Crystal & Symmetry & Case & Functional & Distance from the Mo atom to its nearest neighbour, As (charge 0) [Å] & Displacement of the Mo atom from the lattice site (charge 0) [Å] \\
\hline
ordered In0.75Al0.25As & P-43m, no. 215 & Mo_Al, an ordered alloy & DD-RSH-CAM & 2.52 & 0.14 \\